| Crystal | Symmetry | System | Functional | Remark | A(⁴⁵Sc) principal value of smallest magnitude [MHz] | Intermediate-magnitude principal value of the ⁴⁵Sc hyperfine tensor [MHz] | Largest-magnitude principal ⁴⁵Sc HFCC [MHz] | Core-polarization contribution to the ⁴⁵Sc isotropic hyperfine coupling constant [MHz] |
|---|---|---|---|---|---|---|---|---|
| HfZrO4 | Pc, no. 7 | Al(Hf)-Sc(Hf), polar orthorhombic phase, Hf and Zr in alternate (001) planes, charge -1, spin 1/2, about C1 symmetry, nucleus: Sc with 7 O at 2.04 to 2.58 Å, part of the defect, 2.58 Å from the atom with the most spin | HSE06 | transition-metal guests' couplings missed their lab check; this charge is never the stable one | -2.40 | -5.85 | -5.96 | 0.33 |